Computed values

At the PBEsol+SOC level, SrCuTeO6 (P312) shows a DOS near E_F (about ±0.4 eV) of 0.404 states/eV per atom, a largest single-site spin moment (m_max) of 0.382 μB and a maximum on-site orbital magnetic moment (absolute value) of 0.025 μB.
At the DFT (r2SCAN) level, trigonal Ba3Nb2SnO9 (P-3m1, #164) shows a DOS near E_F (about ±0.4 eV) of 0.291 states/eV per atom.
According to DFT (PBEsol), Ca5CrNi2O8 (P4/mmm) has a DOS near E_F (about ±0.4 eV) of 0.380 states/eV per atom, a near-E_F spin polarization of -11.60 %, an isotropic shear modulus μ (Hill approximation) of 67.44 GPa, a Hill-averaged Young's modulus of 173.4 GPa, an elastic modulus C11 of 252.7 GPa and an elastic modulus C12 of 74.09 GPa.
At the DFT (r2SCAN) level, tetragonal TiCo2 (I41/amd, #141) (remark: doubtful) shows a DOS near E_F (about ±0.4 eV) of 0.774 states/eV per atom, a near-E_F spin polarization of -58.82 % and a largest single-site spin moment (m_max) of 1.117 μB.
According to rVV10, trigonal TaWSSe3 (P-3m1, #164) (under 2 GPa pressure) has a DOS near E_F (about ±0.4 eV) of 0.348 states/eV per atom.
At the DFT (r2SCAN) level, Nb3Mn8Zn (P3m1) (remark: doubtful: the average over energy may be far from the value at the Fermi level itself, and can even change the other way) shows a DOS near E_F (about ±0.4 eV) of 1.063 states/eV per atom.
At the hybrid DFT (HSE06) level, monoclinic MoCrSb4 (Cm, #8) (biaxially strained by +1.2% in the (001) plane) shows a DOS near E_F (about ±0.4 eV) of 0.304 states/eV per atom and a largest single-site spin moment (m_max) of 3.532 μB.
According to vdW-DF-cx, monoclinic InGaAl4P2As4 (C2/m, #12) has a DOS near E_F (about ±0.4 eV) of 0.385 states/eV per atom.
According to hybrid DFT (HSE06), orthorhombic Cu3AsSe4 (Pmm2, #25) has a DOS near E_F (about ±0.4 eV) of 0.332 states/eV per atom.
At the DFT (r2SCAN) level, Cu4Ag2Al9 (C2/m) shows a DOS near E_F (about ±0.4 eV) of 0.302 states/eV per atom.
According to LDA (VWN), cubic iridium dioxide (Pa-3, #205) has a DOS near E_F (about ±0.4 eV) of 0.613 states/eV per atom.
At the r2SCAN+rVV10 level, Co3Ag6Sn2Bi (P3m1) shows a DOS near E_F (about ±0.4 eV) of 0.464 states/eV per atom, a near-E_F spin polarization of -29.46 % and a largest single-site spin moment (m_max) of 1.794 μB.
According to vdW-DF, tetragonal Ba5SrLa2In8 (I4/mmm, #139) has a DOS near E_F (about ±0.4 eV) of 0.724 states/eV per atom.
At the HSE06+D3(BJ) level, monoclinic Mo4ReS9Te (Cm, #8) (biaxially strained by -1.6% in the (001) plane) shows a DOS near E_F (about ±0.4 eV) of 0.273 states/eV per atom and a near-E_F spin polarization of 6.95 %.
According to DFT (r2SCAN), SrMnNiGe2 (F222) (I-4m2 order) has a DOS near E_F (about ±0.4 eV) of 0.479 states/eV per atom, a near-E_F spin polarization of 24.15 % and a largest single-site spin moment (m_max) of 3.636 μB.
At the DFT (PBEsol) level, rhombohedral Sb4MnSe8 (R-3m, #166) (biaxially strained by +1.6% in the (0001) plane) shows a DOS near E_F (about ±0.4 eV) of 0.409 states/eV per atom, a near-E_F spin polarization of 13.66 %, a largest single-site spin moment (m_max) of 3.732 μB, an energy relative to the unstrained structure of 3.186 meV/atom and an avg. in-plane stress (+ = tension) of 1.304 GPa.